Simulation summary

InGaZnO4 in the amorphous phase, Ga atom (with a share of the trapped electrons; neighbours O at 1.89, 1.90 and 1.91 Å; nearest metal Zn at 2.56 Å; 1.7 Å from the defect) at an O vacancy (charge 0; the missing O was bonded to 1 In, 1 Ga and 1 Zn; nearest metals Ga at 1.7 Å, Zn at 1.8 Å, In at 2.4 Å, Zn at 3.2 Å and In at 3.4 Å) by HSE06 ΔSCF on r2SCAN geometries (remark: not checked against measurements; a learned potential made the glass) → core-electron binding energy shift ΔCEBE of Ga 2p from the Ga mean in the defect-free film -1.04 eV
Ga2O3 in the amorphous phase, Ga atom (neighbours O at 1.87, 1.89 and 1.90 Å; H at 1.53 Å; nearest metal Ga at 3.04 Å; 1.53 Å from the defect) at interstitial H (charge -1; as H on metal; nearest metals Ga at 1.5 Å, Ga at 3.0 Å, Ga at 3.1 Å, Ga at 3.1 Å and Ga at 3.2 Å) by r2SCAN ΔSCF (remark: not checked against measurements; a learned potential made the glass; usually not the lowest form at this charge; without the cell's charged background, about 0.2 eV higher per unit of positive charge) → core-electron binding energy shift ΔCEBE of Ga 2p from the Ga mean in the defect-free film -0.41 eV
wurtzite GaN, arsenic replacing nitrogen adjacent to a nitrogen vacancy defect, charge +1, atom: Ga with 2 N at 1.96 Å, 1 As at 2.28 Å and 1 Ga at 2.69 Å, 1.7 Å from the defect by r2SCAN ΔSCF (remark: such values missed their lab check, which had only other elements) → Ga 2p core-level shift relative to the perfect crystal 0.33 eV, initial-state contribution to the Ga 2p core-level shift relative to the perfect crystal 0.90 eV, final-state contribution to the Ga 2p core-level shift relative to the perfect crystal -0.57 eV
non-crystalline In–Ga–Zn oxide with [In]:[Ga]:[Zn] = 4:1:1, Ga atom (with a share of the trapped electrons; neighbours O at 1.84, 1.89 and 1.97 Å; nearest metal In at 2.71 Å; 2.24 Å from the defect) at an O vacancy holding one H (charge -1; as H on metal; the missing O was bonded to 2 In and 2 Ga; nearest metals Ga at 1.8 Å, Ga at 2.2 Å, In at 2.3 Å, In at 2.3 Å and Ga at 3.4 Å) by LAK ΔSCF on r2SCAN geometries (remark: not checked against measurements; a learned potential made the glass; the structure isn't a minimum in HSE06; it may ionize in a larger cell; metals trap two of the electrons, and in HSE06 such forms are almost never as stable as charge +1; without the cell's charged background, about 0.2 eV higher per unit of positive charge) → core-electron binding energy shift ΔCEBE of Ga 2p from the Ga mean in the defect-free film -0.08 eV
amorphous GaZnO_x (Ga/Zn = 5/1), Ga atom (neighbours O at 1.85, 1.88 and 1.93 Å; H at 1.64 Å; nearest metal Ga at 3.06 Å; 1.64 Å from the defect) at an O vacancy holding one H (charge +1; as H on metal; the missing O was bonded to 2 Ga and 1 Zn; nearest metals Ga at 1.9 Å, Ga at 2.0 Å, Ga at 3.2 Å, Ga at 3.3 Å and Zn at 3.5 Å) by LAK ΔSCF on r2SCAN geometries (remark: not checked against measurements; a learned potential made the glass; without the cell's charged background, about 0.2 eV higher per unit of positive charge) → core-electron binding energy shift ΔCEBE of Ga 2p from the Ga mean in the defect-free film 0.07 eV
amorphous Al2O3 on amorphous In3GaZn2O8, Ga atom (bonded to 4 O at 1.79 to 1.89 Å; 2.5 Å from the defect's centre; 0.7 Å into the amorphous In3GaZn2O8 from the interface) at an O vacancy with added H (charge +3; 2.2 Å into the amorphous In3GaZn2O8 from the interface) in a stack by PBEsol ΔSCF on HSE06 geometries (remark: atoms' shifts narrowly missed their lab check; one small model of the interface; includes a wider rearrangement of the stack; atoms move off their sites; the passivant doesn't stay bonded at the defect) → Ga 2p chemical shift relative to the same atom in the absence of the defect 0.67 eV, ΔEB^initial(Ga 2p) vs. the same atom without the defect 0.75 eV, final-state relaxation contribution to the Ga 2p BE shift vs. the same atom with no defect -0.08 eV
cubic GaAs, titanium replacing gallium, charge +1, atom: Ga with 4 As at 2.45 to 2.49 Å, 4.0 Å from the defect by r2SCAN ΔSCF (remark: such values missed their lab check, which had only other elements; one k-point can split like atoms by about 0.3 eV) → Ga 2p core-level shift relative to the perfect crystal 0.25 eV, initial-state contribution to the Ga 2p core-level shift relative to the perfect crystal 0.27 eV, final-state contribution to the Ga 2p core-level shift relative to the perfect crystal -0.02 eV
non-crystalline In–Ga–Zn oxide with [In]:[Ga]:[Zn] = 5:1:3, Ga atom (neighbours O at 1.82, 1.83, 1.84 and 1.88 Å; nearest metal Ga at 3.09 Å), melt-quench model no. 1, without defects by LAK ΔSCF on r2SCAN geometries (remark: not checked against measurements; a learned potential made the glass) → core-electron binding energy shift ΔCEBE of Ga 2p from the Ga mean in the defect-free film 0.33 eV
non-crystalline In–Ga–Zn oxide with [In]:[Ga]:[Zn] = 2:1:1, Ga atom (neighbours O at 1.79, 1.85, 1.86 and 1.99 Å; nearest metal Zn at 2.88 Å; 2.07 Å from the defect) at an O vacancy (charge +2; the missing O was bonded to 1 In, 1 Ga and 1 Zn; nearest metals Ga at 2.1 Å, Zn at 2.1 Å, In at 2.3 Å, In at 3.7 Å and In at 3.8 Å) by r2SCAN ΔSCF (remark: not checked against measurements; a learned potential made the glass; without the cell's charged background, about 0.2 eV higher per unit of positive charge) → core-electron binding energy shift ΔCEBE of Ga 2p from the Ga mean in the defect-free film 0.73 eV